| formula | space group | functional | result |
|---|---|---|---|
| Rb2PbU3S8 | R3m | r2SCAN+rVV10 shifted to the HSE06 gap | RI at 589 nm (polarization ⊥ c) 3.21; refractive index n in the crystallographic c direction at λ = 589 nm 2.09 |
| CuSn2TeS3 | R-3m | r2SCAN+rVV10 shifted to the HSE06 gap | RI at 589 nm (polarization ⊥ c) 3.35; refractive index n in the crystallographic c direction at λ = 589 nm 3.50 |
| CePmCl5 | P21/m | r2SCAN+U shifted to the HSE06 gap | refractive index at 589 nm for light polarized at 29° to b 1.36; refractive index n for 589 nm light polarised at 40° to the c axis 1.89; refractive index n at 46° from [100] (λ = 589 nm) 2.14 |
| AcNpO5 | Immm | r2SCAN shifted to the HSE06 gap + SOC | a-axis refractive index at 589 nm 2.16; refractive index n along [010] at λ = 589 nm 2.10; refractive index n in the crystallographic c direction at λ = 589 nm 2.09 |
| AuCl2 | P-1 | r2SCAN+rVV10 shifted to the HSE06 gap | refractive index n at 26° from [100] (λ = 589 nm) 2.65; refractive index at 589 nm for light polarized at 12° to b 2.18; refractive index n for 589 nm light polarised at 9° to the c axis 3.54 |
| KCoP3O9 | P-6c2 | r2SCAN+U shifted to the HSE06 gap | RI at 589 nm (polarization ⊥ c) 1.58; refractive index n in the crystallographic c direction at λ = 589 nm 1.61 |
| Tl3Al13S21 | Cm | r2SCAN shifted to the HSE06 gap | refractive index n at 10° from [100] (λ = 589 nm) 2.25; refractive index n along [010] at λ = 589 nm 2.26; refractive index n for 589 nm light polarised at 24° to the c axis 2.27 |
| FePtSb6 | C2/m | r2SCAN+rVV10 shifted to the HSE06 gap | refractive index n along [010] at λ = 589 nm 5.79; refractive index n in the crystallographic c direction at λ = 589 nm 6.07; refractive index at 589 nm normal to the bc plane 6.14 |
| BePo | P63mc | r2SCAN+rVV10 shifted to the HSE06 gap | RI at 589 nm (polarization ⊥ c) 3.08; refractive index n in the crystallographic c direction at λ = 589 nm 3.12 |
| LiSrAmTeO6 | Pc | r2SCAN shifted to the HSE06 gap | refractive index n along [010] at λ = 589 nm 1.93; refractive index n in the crystallographic c direction at λ = 589 nm 1.94; refractive index at 589 nm normal to the bc plane 1.95 |
| Rb4P2S6 | P21/c | r2SCAN+rVV10 shifted to the HSE06 gap | refractive index n at 9° from [100] (λ = 589 nm) 1.96; 589 nm index of refraction with vibration direction nearly normal to (001) 2.01; refractive index n along [010] at λ = 589 nm 2.03 |
| Cs2Hg2CrBr4 | I4/mmm | r2SCAN+rVV10 shifted to the HSE06 gap | RI at 589 nm (polarization ⊥ c) 2.11; refractive index n in the crystallographic c direction at λ = 589 nm 2.67 |
| CoPS | Pbca | r2SCAN shifted to the HSE06 gap | a-axis refractive index at 589 nm 4.43; refractive index n along [010] at λ = 589 nm 4.52; refractive index n in the crystallographic c direction at λ = 589 nm 4.63 |
| Ra3OsO7 | P4/mbm | r2SCAN shifted to the HSE06 gap | RI at 589 nm (polarization ⊥ c) 2.61; refractive index n in the crystallographic c direction at λ = 589 nm 2.71 |
| AgTi4(PO4)6 | P-1 | r2SCAN shifted to the HSE06 gap | refractive index n at 14° from [100] (λ = 589 nm) 1.62; refractive index n for 589 nm light polarised at 21° to the c axis 1.71; refractive index at 589 nm for light polarized at 32° to b 1.85 |
| MgSb2F8 | C2/m | r2SCAN+rVV10 shifted to the HSE06 gap | refractive index n at 52° from [100] (λ = 589 nm) 1.63; refractive index n for 589 nm light polarised at 34° to the c axis 1.69; refractive index n along [010] at λ = 589 nm 1.69 |